Computed values

* isolated slab with 6 metal-atom layers built from bulk ferroelectric Pca21 Hf<sub>0.5</sub>Zr<sub>0.5</sub>O<sub>2</sub> in the (001) orientation, polar axis c, Hf and Zr in alternate planes, with 2 × (F⁻ added on the positive face and O replaced by F on the negative face) per 26 Å² cell, faces named by its polarization as cut: LDA on r2SCAN+rVV10 geometries (remark: not checked against measurements) energy of the parent bulk crystal relative to the bulk monoclinic (P21/c) phase 43.9 meV per cation
* free-standing ZrO<sub>2</sub> slab (parent phase: non-polar orthorhombic Pbcn, orientation: (011), cation layers: 3), pristine surface, indexed using lattice parameters 5.0, 5.6 and 5.2 Å: one-shot HSE06 on r2SCAN+rVV10 orbitals and geometries (remark: not checked against measurements) energy of the parent bulk crystal relative to the bulk monoclinic (P21/c) phase 108.6 meV per cation